At the DFT-r2SCAN level, F3 Fe2 O9 V4 (space group P1, No. 1) shows a magnetic moment per atom of 0.39 μB/atom.
According to DFT-PBE, Hf3 Se8 Te2 V2 (space group P3m1, No. 156) has a magnetic moment per atom of 0.15 μB/atom.
According to PBE+D3(BJ), S1 Te1 Ti1 (space group P-6m2, No. 187) has a magnetic moment per atom of 0.04 μB/atom.
According to DFT-PBEsol, Cu2 O4 Si1 (space group I41/amd, No. 141) (uniaxial strain ε = +1.5% along [001]) has a magnetic moment per atom of 0.26 μB/atom.
At the DFT-r2SCAN level, Fe2 Ti1 V1 (space group P4/mmm, No. 123) ((001) in-plane biaxial strain of +2%) (remark: doubtful) shows a magnetic moment per atom of 0.22 μB/atom.
At the WC level, hcp Ni shows a magnetic moment per atom of 0.65 μB/atom. Experiment gives Ni (fcc, Fm-3m) a saturation moment per atom of 0.6 μB.
According to DFT-PBE, FePtPdNi (space group Pmmm) (-1% uniaxial strain along [001]) has a magnetic moment per atom of 1.18 μB/atom.
According to r2SCAN+rVV10, Bi2 Fe1 O6 Sn1 (space group Cm, No. 8) (remark: not the ground state) has a magnetic moment per atom of 0.40 μB/atom.
According to PBE+U, La2 O10 Tl2 V3 (space group I4/mmm, No. 139) has a magnetic moment per atom of 0.18 μB/atom.
According to DFT-HSE06, PVO4 (space group Cmmm) (on the lattice of PNbO4) (remark: doubtful: the k-mesh, or the interpolation on it, may be too coarse) has a magnetic moment per atom of 0.21 μB/atom.
At the DFT-PBEsol level, Hf1 O6 Ru1 Sr2 (space group P4/mmm, No. 123) shows a magnetic moment per atom of 0.11 μB/atom.
At the DFT-PBE level, Ba2 Hf1 O6 V1 (space group P4/mmm, No. 123) (at the lattice parameters of Ba2TiVO6) shows a magnetic moment per atom of 0.10 μB/atom.
According to RPBE, Mn1 Re1 S4 (space group P2/m, No. 10) has a magnetic moment per atom of 0.14 μB/atom.
According to RPBE, La2AlNiO6 (space group P4/mmm) (-0.5% biaxial strain in the (001) plane) has a magnetic moment per atom of 0.00 μB/atom.
At the DFT-r2SCAN level, Cr2 Sb1 Te1 (space group P-6m2, No. 187) ((0001) in-plane biaxial strain of -1.2%) shows a magnetic moment per atom of 1.75 μB/atom.
At the DFT-PBEsol level, Ag1 Fe1 O2 (space group C2/m, No. 12) shows a magnetic moment per atom of 0.00 μB/atom.
According to DFT-PBE, Co1 Ni3 W8 (space group Pm-3m, No. 221) has a magnetic moment per atom of 0.20 μB/atom.
According to DFT-r2SCAN, Co2 Fe5 Pd3 (space group P4/mmm, No. 123) has a magnetic moment per atom of 2.02 μB/atom.
At the TPSS level, LiSr3IrO6 (space group R-3c) shows a magnetic moment per atom of 0.18 μB/atom.
At the PBE+U level, Ba2SrCr3O9 (space group P1) shows a magnetic moment per atom of 0.40 μB/atom.
According to DFT-PBE, B1 Cr4 Ni2 (space group Fd-3m, No. 227) has a magnetic moment per atom of 0.00 μB/atom.
At the PBE+U level, Cr1 F6 K1 Na1 (space group P63mc, No. 186) shows a magnetic moment per atom of 0.22 μB/atom.
According to BLYP, Cr1 Ge1 Te2 (space group Pnnm, No. 58) ((001) in-plane biaxial strain of +0.8%) has a magnetic moment per atom of 1.00 μB/atom.
According to PBE+U, Ba1 Gd2 Se4 (space group Pnma, No. 62) has a magnetic moment per atom of 0.00 μB/atom.